Computed values

r²SCAN gives CeFe2P2 (I4/mmm) a cell volume per atom of 15 Å^3/atom. BLYP predicts that CdSn3S4 (No. 221) has a cell volume per atom of 26 Å^3/atom. SevenNet-l3i5 (machine-learned potential) predicts that AgScRbCsF6 (No. 146) has a cell volume per atom of 19 Å^3/atom. GGA-PBEsol predicts that Sr3Tl6AsP5 (Cm) has a cell volume per atom of 27 Å^3/atom.